DFT results

GGA-PBE gives Ti3SnO8 (P3m1) a mass per unit volume of 2.084 g cm⁻³, a mean NN distance of 1.821 Å, a unit-cell edge length a of 6.035 Å, a c-axis length of 9.860 Å and an avg. NN distance at the Sn site (4 neighbors) of 1.937 Å.